compound  system  functional  remark  result
clean β-Si3N4(0001) surface  surface N atom (bonded to 2 Si, and to C of the adsorbate; 0.2 Å below the adsorbate-free surface's top heavy atom) beside reacted HCOOH (split into OH (on Si) and CHO (on N and Si)), adsorbate coverage of 0.67 per nm²  r²SCAN ΔSCF on r²SCAN+rVV10 geometries  its lab check passed, but had no case like this; the surface is metastable, as it has a lower form; other products may be lower; less sure, as electrons probably drifted into a level that the hole pulls down  BE(N 1s) relative to E_vac of the surface prior to adsorption (single-line experimental calibration) 405.09 eV; N 1s relative binding energy (substrate line set to zero) 2.45 eV; relaxation contribution to the N 1s chemical shift with respect to the substrate peak 0.27 eV
SiO2 on InGaZnO4 (both amorphous)  added N atom (bonded to 1 Si at 1.78 Å, 1 Zn at 2.04 Å and 2 In at 2.07 to 2.13 Å; 1.3 Å into the amorphous InGaZnO4 from the interface) at an O vacancy with 2 N in place of 2 O beside it (charge 0; 1.0 Å into the amorphous InGaZnO4 from the interface) in a stack  PBEsol ΔSCF on HSE06 geometries  atoms' shifts narrowly missed their lab check; one small model of the interface; includes a wider rearrangement of the stack  N 1s BE vs. amorphous InGaZnO4 VBM (calibrated to one measured line) 395.42 eV
Si0.5Ge0.5(100)-(2×1), with one Cl on each dimer atom  N atom (in N2, which has no bond to the surface; bonded to N; one of 2 alike) of reacted N2O (split into N2 (with no bond to the surface) and O (on Si)), coverage 0.82 per nm²  HSE06 ΔSCF on r²SCAN+rVV10 geometries  one random arrangement of the alloy; other products may be lower; less sure, as electrons probably drifted into a level that the hole pulls down; a charge-transfer final state, so the main line may lie higher  BE(N 1s) relative to E_vac of the surface prior to adsorption (single-line experimental calibration) 407.27 eV
bare Cu(111)  N atom (bonded to 2 C and Si) of intact adsorbed SiMe(NMe2)3, coverage 1.14 per nm²  r²SCAN ΔSCF on r²SCAN+rVV10 geometries  its lab check passed, but had no case like this; the hole is probably overscreened in this small cell; a charge-transfer final state, so the main line may lie higher  EB(N 1s) (EF = 0, calibrated to one experimental line) 399.96 eV
bare Co(0001)  N atom (bonded to 3 C, and to Co of the surface) of intact adsorbed NMe3, coverage 1.19 per nm²  r²SCAN ΔSCF on r²SCAN+rVV10 geometries  its lab check passed, but had no case like this  EB(N 1s) (EF = 0, calibrated to one experimental line) 399.93 eV
clean TiN(100)  N atom (in C12H29N3Ta; bonded to C and Ta, and to Ti of the surface) of the adsorbed product of the step Ta(NtBu)(NEt2)3 → Ta(NtBu)(NEt2)2* + NEt2*, adsorbate coverage of 0.86 per nm²  r²SCAN ΔSCF on r²SCAN+rVV10 geometries  its lab check passed, but had no case like this; the product may have lower forms; the hole is probably overscreened in this small cell  EB(N 1s) (EF = 0, calibrated to one experimental line) 397.47 eV; N 1s relative binding energy (substrate line set to zero) 0.25 eV; relaxation contribution to the N 1s chemical shift with respect to the substrate peak 0.27 eV
adsorbate-free cubic-phase TaN(100) with structural distortion  surface N atom (bonded to 5 Ta, and to Si of the adsorbate; 0.1 Å above the adsorbate-free surface's top heavy atom) beside intact adsorbed Si(OEt)4, adsorbate coverage of 0.65 per nm²  RPBE ΔSCF on r²SCAN+rVV10 geometries  its lab check passed, but had no case like this; the thin slab distorts; the surface is metastable, as it has a lower form; the slab is probably too thin, so it may be 0.4 eV off  EB(N 1s) (EF = 0, calibrated to one experimental line) 398.23 eV; N 1s relative binding energy (substrate line set to zero) -0.22 eV
hydroxylated monoclinic HfO2(-111), with 2.3 terminal OH and 2.3 bridging OH per nm²  N atom (in C12H29N3Ta; bonded to C and Ta, and to Hf of the surface) of the adsorbed product of the step O-H* + Ta(NtBu)(NEt2)3 → O-Ta(NtBu)(NEt2)2* + HNEt2, coverage 0.76 per nm²  HSE06 ΔSCF on r²SCAN+rVV10 geometries  its lab check passed, but had no case like this; the product may have lower forms  BE(N 1s) relative to E_vac of the surface prior to adsorption (single-line experimental calibration) 401.53 eV
hydroxylated monoclinic ZrO2(-111), with 4.5 bridging OH per nm²  N atom (bonded to 2 C and Si, and to Zr of the surface; one of 2 alike) of intact adsorbed SiH(NMe2)3, coverage 0.75 per nm²  HSE06 ΔSCF on r²SCAN+rVV10 geometries  its lab check passed, but had no case like this; a bond of the surface opens  BE(N 1s) relative to E_vac of the surface prior to adsorption (single-line experimental calibration) 403.98 eV
α-Al2O3 (0001) (hydroxylated, bridging OH: 15.3 nm⁻²)  N atom (bonded to 2 C and Al; accepting an H bond from O; one of 3 alike) of intact adsorbed Al(NMe2)3, adsorbate coverage of 0.73 per nm²  r²SCAN ΔSCF on r²SCAN+rVV10 geometries  its lab check passed, but had no case like this  BE(N 1s) relative to E_vac of the surface prior to adsorption (single-line experimental calibration) 401.71 eV
bare NiSi(010), in the setting Pnma, whose b is the shortest axis  N atom (bonded to 2 H and C, and to Si of the surface) of intact adsorbed MeNH2, coverage 0.89 per nm²  RPBE ΔSCF on r²SCAN+rVV10 geometries  its lab check passed, but had no case like this; the thin slab distorts; the surface is metastable, as it has a lower form  EB(N 1s) (EF = 0, calibrated to one experimental line) 401.00 eV
o-Hf0.5Zr0.5O2 layer with TiN(111) contacts on both sides and a surplus of 5.6 O atoms per nm²  N atom (bonded to 6 Ti at 2.13 to 2.14 Å; 3.0 Å from the defect's centre; 3.5 Å into the electrode from the electrode's outer plane that the polarization points away from) at an N vacancy (1.1 Å into the electrode from the electrode's outer plane that the polarization points towards) in a stack  LAK ΔSCF on r²SCAN geometries  atoms' shifts narrowly missed their lab check; one small model of the interface; the oxide has a head-to-head domain wall  N 1s core-electron binding energy (CEBE) from the Fermi level, with one-line calibration to experiment 397.01 eV; shift in the nitrogen 1s binding energy from its average in the interior of the electrode in the structure without the defect 0.11 eV
bare Ru(0001)  N atom (bonded to 2 C and Ta) of intact adsorbed Ta(NtBu)(NEt2)3, coverage 0.63 per nm²  PBEsol ΔSCF on r²SCAN+rVV10 geometries  its lab check passed, but had no case like this  EB(N 1s) (EF = 0, calibrated to one experimental line) 397.86 eV
bare Ir(111) surface  N atom (in a molecule with no bond to the surface; bonded to 2 C and Si) of intact adsorbed SiH3(NiPr2), adsorbate coverage of 0.98 per nm²  PBEsol ΔSCF on r²SCAN+rVV10 geometries  its lab check passed, but had no case like this; at best metastable, as a reacted form is lower  EB(N 1s) (EF = 0, calibrated to one experimental line) 397.50 eV
Mo(110) with one threefold-site O atom per two top-layer Mo atoms (2×1 periodicity)  N atom (bonded to 2 C and Hf; one of 2 alike) of intact adsorbed Hf(NEtMe)4, adsorbate coverage of 0.55 per nm²  r²SCAN ΔSCF on r²SCAN+rVV10 geometries  its lab check passed, but had no case like this; at best metastable, as a reacted form is lower  EB(N 1s) (EF = 0, calibrated to one experimental line) 397.32 eV
OH-terminated α-cristobalite SiO2(101) bearing 4.9 single Si–OH groups per square nanometer  N atom (in a molecule with no bond to the surface; bonded to 2 H and N; accepting an H bond from O) of intact adsorbed tBuNHNH2, adsorbate coverage of 0.61 per nm²  HSE06 ΔSCF on r²SCAN+rVV10 geometries  its lab check passed, but had no case like this  BE(N 1s) relative to E_vac of the surface prior to adsorption (single-line experimental calibration) 406.21 eV
bare Ge(100), with buckled dimers (p(2×2))  N atom (bonded to 2 C and Hf) of intact adsorbed HfCp(NMe2)3, coverage 0.78 per nm²  PBEsol ΔSCF on r²SCAN+rVV10 geometries  its lab check passed, but had no case like this; partly dissociated, with a bond stretched by over 18%  BE(N 1s) relative to E_vac of the surface prior to adsorption (single-line experimental calibration) 403.11 eV
amorphous Al2O3 on amorphous In3GaZn2O8  added N atom (bonded to 1 O at 1.54 Å and 3 Al at 1.87 to 2.01 Å; 5.2 Å into the amorphous Al2O3 from the interface) at an O vacancy with added N (charge +1; 5.2 Å into the amorphous Al2O3 from the interface) in a stack  r²SCAN ΔSCF on HSE06 geometries  atoms' shifts narrowly missed their lab check; one small model of the interface; includes a wider rearrangement of the stack; a final state kept from drawing electrons into an empty level  core-level N 1s binding energy (on a scale that puts the mean O 1s line of the amorphous Al2O3 at 531 eV, calibrated to one measured line of each element) 398.81 eV
amorphous Si2N2O surface with NH2, OH and NH densities of 1.7, 3.4 and 3.4 nm⁻², respectively  surface N atom (bonded to 3 H and Si; donating an H bond to F, donating an H bond to N; 0.5 Å below the adsorbate-free surface's top heavy atom) beside intact adsorbed WF6, adsorbate coverage of 0.85 per nm²  PBEsol ΔSCF on r²SCAN+rVV10 geometries  its lab check passed, but had no case like this; one small patch, and a learned potential made the glass; the surface is metastable, as it has a lower form; a bond of the surface opens  BE(N 1s) relative to E_vac of the surface prior to adsorption (single-line experimental calibration) 405.88 eV; N 1s relative binding energy (substrate line set to zero) 3.59 eV
bare Ni(111) surface  N atom (in H3N2; bonded to 2 H and N, and to Ni of the surface) of the adsorbed product of the step N2H4 → NHNH2* + H* (N2H4 dissociates at a bond to H), adsorbate coverage of 1.20 per nm²  PBEsol ΔSCF on r²SCAN+rVV10 geometries  the product may have lower forms  EB(N 1s) (EF = 0, calibrated to one experimental line) 400.35 eV
bare Pt(111) surface  N atom (bonded to 3 Pt of the surface) of adsorbed atomic N, adsorbate coverage of 0.94 per nm²  r²SCAN ΔSCF on r²SCAN+rVV10 geometries  -  EB(N 1s) (EF = 0, calibrated to one experimental line) 397.41 eV
clean AlN(10-10)  surface N atom (bonded to H and 3 Al; level with the adsorbate-free surface's top heavy atom) beside the adsorbed product of the step N2H4 → NHNH2* + H* (N2H4 dissociates at a bond to H), adsorbate coverage of 1.08 per nm²  HSE06 ΔSCF on r²SCAN+rVV10 geometries  its lab check passed, but had no case like this; the product may have lower forms  BE(N 1s) relative to E_vac of the surface prior to adsorption (single-line experimental calibration) 402.29 eV; N 1s relative binding energy (substrate line set to zero) 1.17 eV
Si(100)(2×1) with 0.5 ML OH and 0.5 ML H paired on each dimer, with OH confined to one side of the row  N atom (in a molecule with no bond to the surface; bonded to 2 N; accepting an H bond from O) of intact adsorbed benzotriazole, adsorbate coverage of 0.85 per nm²  r²SCAN ΔSCF on r²SCAN+rVV10 geometries  its lab check passed, but had no case like this; the surface is metastable, as it has a lower form; less sure, as electrons probably drifted into a level that the hole pulls down  BE(N 1s) relative to E_vac of the surface prior to adsorption (single-line experimental calibration) 405.85 eV
nitrided SiO2 on 4H-SiC(11-20)  N atom (bonded to 1 C at 1.55 Å and 2 Si at 1.78 to 1.80 Å; bonded to the added C; 0.9 Å into the 4H-SiC from the interface) at C on Si's site (charge 0; 0.9 Å into the 4H-SiC from the interface) in a stack  HSE06 ΔSCF  atoms' shifts narrowly missed their lab check; one small model of the interface  N 1s BE (vs. 4H-SiC VBM, calibrated to one measured line) 396.44 eV
TiN(001)/a-Al2O3/TiN(001) stack with 5.2 extra O atoms per nm²  N atom (bonded to 5 Ti at 2.07 to 2.20 Å; 3.1 Å from the defect's centre; in the electrode's outer plane) at N on O's site (1.9 Å into the amorphous Al2O3 from the electrode's outer plane) in a stack  r²SCAN ΔSCF  atoms' shifts narrowly missed their lab check; one small model of the interface; the stack has a lower, rebuilt form  N 1s core-electron binding energy (CEBE) from the Fermi level, with one-line calibration to experiment 396.40 eV; shift in the nitrogen 1s binding energy from its average in the interior of the electrode in the structure without the defect -0.89 eV
bare zinc-blende ZnS(110)  N atom (bonded to 2 H and C, and to Zn of the surface; donating an H bond to S) of intact adsorbed aniline, coverage 0.82 per nm²  HSE06 ΔSCF on r²SCAN+rVV10 geometries  its lab check passed, but had no case like this  BE(N 1s) relative to E_vac of the surface prior to adsorption (single-line experimental calibration) 405.67 eV
TiN(001)/monoclinic ZrO2(010)/TiN(001) capacitor with excess oxygen (5.5 atoms/nm²)  N atom (bonded to 6 Ti at 2.04 to 2.26 Å; 2.0 Å from the defect's centre; 4.3 Å into the electrode from the electrode's other outer plane) at interstitial H (3.3 Å into the electrode from the electrode's outer plane) in a stack  r²SCAN ΔSCF  atoms' shifts narrowly missed their lab check; one small model of the interface; a lower structure may be missing  N 1s core-electron binding energy (CEBE) from the Fermi level, with one-line calibration to experiment 397.03 eV; shift in the nitrogen 1s binding energy from its average in the interior of the electrode in the structure without the defect -0.15 eV
bare (101) surface of anatase TiO2  N atom (bonded to 2 H and N, and to Ti of the surface) of intact adsorbed N2H4, adsorbate coverage of 0.86 per nm²  PBEsol ΔSCF on r²SCAN+rVV10 geometries  -  BE(N 1s) relative to E_vac of the surface prior to adsorption (single-line experimental calibration) 406.16 eV
Al2O3 on InGaZnO4 (both amorphous)  added N atom (bonded to 3 Al at 1.82 to 2.00 Å and 1 In at 2.16 Å; 2.6 Å into the amorphous Al2O3 from the interface) at an O vacancy with added N (charge -1; 2.6 Å into the amorphous Al2O3 from the interface) in a stack  HSE06 ΔSCF  atoms' shifts narrowly missed their lab check; one small model of the interface; includes a wider rearrangement of the stack  core-level N 1s binding energy (on a scale that puts the mean O 1s line of the amorphous Al2O3 at 531 eV, calibrated to one measured line of each element) 396.29 eV
amorphous InGaZnO4 bearing 6.9 OH groups per square nanometer  N atom (in C2H7GaNO; bonded to 2 C and Ga, and to Ga of the surface) of the adsorbed product of the step O-Ga(NMe2)2* + H2O → O-Ga(NMe2)(OH)* + HNMe2 (earlier: Ga(NMe2)3 monomer binds at O-H and loses NMe2 as HNMe2), adsorbate coverage of 0.86 per nm²  r²SCAN ΔSCF on r²SCAN+rVV10 geometries  its lab check passed, but had no case like this; one small patch, and a learned potential made the glass; the surface is metastable, as it has a lower form; the product may have lower forms  BE(N 1s) relative to E_vac of the surface prior to adsorption (single-line experimental calibration) 404.02 eV